Simulation summary

baddeleyite (ZrO2), Ru(Zr) center, charge -1, spin 1/2, about C1 symmetry, nucleus: O with 3 Zr at 2.09 to 2.15 Å, 2.72 Å from the atom with the most spin by r2SCAN on HSE06 geometries (remark: in a test radical the isotropic part was over 25% off the all-electron value) → isotropic part of the ¹⁷O hyperfine tensor -25.4 MHz, axial component of the ¹⁷O hyperfine tensor, (A∥ − A_iso)/2 -6.42 MHz
m-HfO2, Ba(Hf)-V(O), charge -3, spin 1/2, on the O site with 3 Hf at a mean 2.08 Å, about C1 symmetry, nucleus: O with 4 Hf at 2.13 to 2.23 Å, 5.32 Å from the atom with the most spin by r2SCAN on HSE06 geometries (remark: in a test radical the isotropic part was over 25% off the all-electron value) → isotropic part of the ¹⁷O hyperfine tensor -9.80 MHz, axial component of the ¹⁷O hyperfine tensor, (A∥ − A_iso)/2 -0.89 MHz
α-quartz SiO2, Hf(Si)-S(O), charge -1, spin 1/2, about C1 symmetry, nucleus: O with 2 Si at 1.61 to 1.62 Å, 3.39 Å from the atom with the most spin by r2SCAN on HSE06 geometries (remark: this charge is never the stable one; in a test radical the isotropic part was over 25% off the all-electron value) → isotropic part of the ¹⁷O hyperfine tensor -14.6 MHz, axial component of the ¹⁷O hyperfine tensor, (A∥ − A_iso)/2 -1.20 MHz
HfZrO4 (space group Pc, No. 7), Ga(Hf)-Ta(Hf), polar orthorhombic phase, Hf and Zr in alternate (001) planes, charge +1, spin 1/2, about C1 symmetry, nucleus: O with 2 Hf at 2.03 to 2.23 Å and 1 Zr at 2.15 Å, 2.61 Å from the atom with the most spin by DD-PBE0 on HSE06 geometries (remark: a lower, rearranged state exists) → isotropic part of the ¹⁷O hyperfine tensor -14.2 MHz, axial component of the ¹⁷O hyperfine tensor, (A∥ − A_iso)/2 -14.5 MHz, ¹⁷O quadrupolar coupling constant C_Q 1.87 MHz, atomic spin population (Voronoi partitioning) 0.084 electrons